{"formula": "gas-phase reaction W(NEt2)6 + H2O → W(NEt2)5(OH) + HNEt2", "xc": "r2SCAN-D4//PBE0-D3(BJ)", "remark": "not checked against measurements", "reaction enthalpy at 298 K [kJ/mol]": -85.1}
{"formula": "the gas-phase abstraction Ti(CH3)Cl3 + H → Ti(CH3)Cl2 + HCl", "xc": "r2SCAN-D4//ωB97X-D3(BJ)", "remark": "the same calculation in ωB97M-V missed its lab check on transition metals' reaction enthalpies", "reaction enthalpy at 298 K [kJ/mol]": 7.5}
{"formula": "gas-phase reaction In(NEt2) → In(NHEt) + C2H4", "xc": "r2SCAN-D4//PBE0-D3(BJ)", "remark": "not checked against measurements", "reaction enthalpy at 298 K [kJ/mol]": 89.8}
{"formula": "silylation channel of the gas-phase SiHCl₃ + SiH₄ reaction leading to SiH₃SiCl₃ + H₂", "xc": "CCSD(T)//ωB97X-D3(BJ)", "remark": "not checked against measurements", "reaction enthalpy at 298 K [kJ/mol]": 13.4}
{"formula": "gas-phase ligand exchange Ir(MeCp)(cod) + Al(CH3)3 → Ir(CH3)(cod) + Al(MeCp)(CH3)2", "case": "cod: 1,5-cyclooctadiene", "xc": "PW6B95-D3(BJ)//ωB97X-D3(BJ)", "remark": "not checked against measurements", "reaction enthalpy at 298 K [kJ/mol]": 166.3}
{"formula": "gas-phase reaction Al(C2H5)2(CH3) → Al(C2H5)2 + CH3", "xc": "rev-vdW-DF2//PBE0-D3(BJ)", "remark": "not checked against measurements", "reaction enthalpy at 298 K [kJ/mol]": 326.5}
{"formula": "gas-phase reaction BCl3 + HF → BFCl2 + HCl", "xc": "ωB97M-V//PBE0-D3(BJ)", "reaction enthalpy at 298 K [kJ/mol]": -61.4, "Gibbs energy of reaction at 298 K and 1 bar [kJ/mol]": -65, "Gibbs energy of reaction at 500 K and 1 bar [kJ/mol]": -67, "Gibbs energy of reaction at 700 K and 1 bar [kJ/mol]": -68}
{"formula": "the gas-phase reaction Hdmpd → CH3C(CH3)CHCCH2 + CH3", "case": "Hdmpd: 2,4-dimethyl-1,3-pentadiene, dmpd: 2,4-dimethylpentadienyl", "xc": "rev-vdW-DF2//PBE0-D3(BJ)", "reaction enthalpy at 298 K [kJ/mol]": 344.4}
{"formula": "gas-phase silylation Al(CH3CH(CH3)O)(CH3)2 + SiH4 → Al(SiH3)(CH3)2 + CH3CH(CH3)OH", "xc": "r2SCAN-D4//ωB97X-D3(BJ)", "remark": "not checked against measurements", "reaction enthalpy at 298 K [kJ/mol]": 144.2}
{"formula": "gas-phase reaction Zr(tBu)(NMe2)3 → ZrH(NMe2)3 + Me2C=CH2", "xc": "ωB97M(2)//PBE0-D3(BJ)", "remark": "not checked against measurements", "reaction enthalpy at 298 K [kJ/mol]": 88.6}
{"formula": "the gas-phase reaction SiH2I2 + H2O → SiH2I(OH) + HI", "xc": "CCSD(T)//PBE0-D3(BJ)", "reaction enthalpy at 298 K [kJ/mol]": -19.4}
{"formula": "gas-phase protolysis Pt(MeCp)(CH3)3 + CH3OH → Pt(CH3O)(MeCp)(CH3)2 + CH4", "xc": "PBE0-D3(BJ)//ωB97X-D3(BJ)", "remark": "the same calculation in ωB97M-V missed its lab check on transition metals' reaction enthalpies", "reaction enthalpy at 298 K [kJ/mol]": 24.2}
{"formula": "gas-phase ligand exchange Al(CH3CH(CH3)O)(CH3)2 + SiH3N(CH3)2 → Al(CH3CH(CH3)O)(N(CH3)2)(CH3) + SiH3CH3", "xc": "ωB97M-V//ωB97X-D3(BJ)", "remark": "not checked against measurements", "reaction enthalpy at 298 K [kJ/mol]": -38.6, "Gibbs energy of reaction at 100 °C and 1 bar [kJ/mol]": -26.6, "Gibbs energy of reaction at 200 °C and 1 bar [kJ/mol]": -23.4, "Gibbs energy of reaction at 300 °C and 1 bar [kJ/mol]": -20.1, "Gibbs energy of reaction at 400 °C and 1 bar [kJ/mol]": -16.9}
{"formula": "the gas-phase reaction ZnEt2 + H2S → ZnEt(SH) + C2H6", "xc": "r2SCAN-D4//PBE0-D3(BJ)", "remark": "not checked against measurements", "reaction enthalpy at 298 K [kJ/mol]": -126.8}
{"formula": "gas-phase oxidative addition of CH₄ to W(CO)₅ to form WH(CH₃)(CO)₅", "xc": "PBE0-D3(BJ)//ωB97X-D3(BJ)", "remark": "the same calculation in ωB97M-V missed its lab check on transition metals' reaction enthalpies", "reaction enthalpy at 298 K [kJ/mol]": 52.4}
{"formula": "gas-phase oxidative addition of HCl to Co(CH₂CHCH₂)(CO)₂ to form CoH(CH₂CHCH₂)Cl(CO)₂", "xc": "ωB97M-V//ωB97X-D3(BJ)", "remark": "this method missed its lab check on transition metals' reaction enthalpies; a species has a lower, rearranged form; the path may end in a higher isomer of the product", "reaction enthalpy at 298 K [kJ/mol]": -45.9, "Gibbs energy of reaction at 100 °C and 1 bar [kJ/mol]": 11.6, "Gibbs energy of reaction at 200 °C and 1 bar [kJ/mol]": 27.1, "Gibbs energy of reaction at 300 °C and 1 bar [kJ/mol]": 42.4, "Gibbs energy of reaction at 400 °C and 1 bar [kJ/mol]": 57.7}
{"formula": "gas-phase protolysis Rh(C2H4)2(acac) + HCl → Rh(C2H4)2Cl + Hacac", "case": "Hacac: acetylacetone (enol), acac: acetylacetonate", "xc": "r2SCAN-D4//ωB97X-D3(BJ)", "remark": "the same calculation in ωB97M-V missed its lab check on transition metals' reaction enthalpies", "reaction enthalpy at 298 K [kJ/mol]": 56.9}
{"formula": "gas-phase reaction CH3CHCCCH2 → CH2CCCCH2 + H2", "xc": "ωB97M(2)//PBE0-D3(BJ)", "remark": "not checked against measurements", "reaction enthalpy at 298 K [kJ/mol]": 164.3}
{"formula": "gas-phase reaction Mo(cyclo[CH2CHCHCHCHCHCH])(CO)2 + SiH3NHSiH3 → MoH(cyclo[CH2CHCHCHCHCHCH])(N(SiH3)2)(CO)2", "case": "second reactant: a molecular model of an imide bridge; surface modeled: silicon nitride", "xc": "r2SCAN-D4//ωB97X-D3(BJ)", "remark": "not checked against measurements", "reaction enthalpy at 298 K [kJ/mol]": -49.0}
{"formula": "gas-phase reaction Lu(NEtMe)3 → Lu(NHMe)(NEtMe)2 + C2H4", "xc": "r2SCAN-D4//PBE0-D3(BJ)", "remark": "not checked against measurements", "reaction enthalpy at 298 K [kJ/mol]": 93.4}
{"formula": "exchange reaction NbBr₅(g) + AlI₃(g) → NbBr₄I(g) + AlBrI₂(g)", "xc": "PBE0-D3(BJ)//ωB97X-D3(BJ)", "remark": "not checked against measurements", "reaction enthalpy at 298 K [kJ/mol]": -1.7}
{"formula": "gas-phase reaction Al(C2H5)2(dmap) → Al(dmap) + CH3CH2CH2CH3", "case": "dmap: 1-dimethylamino-2-propoxide", "xc": "r2SCAN-D4//PBE0-D3(BJ)", "remark": "not checked against measurements", "reaction enthalpy at 298 K [kJ/mol]": 144.8}
{"formula": "the gas-phase reaction Sn(NMe2)4 + NH3 → Sn(NH2)(NMe2)3 + HNMe2", "xc": "ωB97M(2)//PBE0-D3(BJ)", "remark": "not checked against measurements", "reaction enthalpy at 298 K [kJ/mol]": 1.3}
{"formula": "gas-phase oxidative addition of H₂O to Ru(C₆H₆) to form RuH(C₆H₆)(OH)", "xc": "ωB97M-V//ωB97X-D3(BJ) (ωB97X-V for some structures)", "remark": "this method missed its lab check on transition metals' reaction enthalpies", "reaction enthalpy at 298 K [kJ/mol]": -141.0, "Gibbs energy of reaction at 100 °C and 1 bar [kJ/mol]": -84.3, "Gibbs energy of reaction at 200 °C and 1 bar [kJ/mol]": -68.7, "Gibbs energy of reaction at 300 °C and 1 bar [kJ/mol]": -53.2, "Gibbs energy of reaction at 400 °C and 1 bar [kJ/mol]": -37.9}
{"formula": "gas-phase reaction C2H4 → CH2CH + H", "xc": "ωB97M-V//PBE0-D3(BJ)", "reaction enthalpy at 298 K [kJ/mol]": 462.2}
{"formula": "gas-phase reaction Nb(OEt)5 + H2 → NbH(OEt)4 + EtOH", "xc": "r2SCAN-D4//PBE0-D3(BJ)", "remark": "not checked against measurements", "reaction enthalpy at 298 K [kJ/mol]": 123.1}
{"formula": "formation of SiHCl₂ and H₂O from SiH₂Cl₂ and OH via gas-phase abstraction", "xc": "CCSD(T)//ωB97X-D3(BJ)", "reaction enthalpy at 298 K [kJ/mol]": -108.4}
{"formula": "the gas-phase reaction V(NtBu)Et3 → V(NtBu)HEt2 + C2H4", "xc": "CCSD(T)//PBE0-D3(BJ)", "remark": "not checked against measurements", "reaction enthalpy at 298 K [kJ/mol]": 111.2}
{"formula": "silylation channel of the gas-phase TaCl₅ + Si₂Cl₆ reaction leading to Ta(SiCl₃)Cl₄ + SiCl₄", "xc": "PW6B95-D3(BJ)//ωB97X-D3(BJ)", "remark": "not checked against measurements", "reaction enthalpy at 298 K [kJ/mol]": 24.2}
{"formula": "gas-phase reaction Al(hfac)(CH3)2 → Al(hfac)(CH3) + CH3", "case": "hfac: hexafluoroacetylacetonate", "xc": "rev-vdW-DF2//PBE0-D3(BJ)", "remark": "not checked against measurements", "reaction enthalpy at 298 K [kJ/mol]": 252.0}
{"formula": "gas-phase reaction Si(NHEt)(NMe2)3 → SiH(NMe2)3 + HN=CHMe", "xc": "r2SCAN-D4//PBE0-D3(BJ)", "remark": "not checked against measurements", "reaction enthalpy at 298 K [kJ/mol]": 159.1}
{"formula": "gas-phase reaction SbH2(NHMe) → SbH3 + HN=CH2", "xc": "CCSD(T)//PBE0-D3(BJ)", "remark": "not checked against measurements", "reaction enthalpy at 298 K [kJ/mol]": 81.9}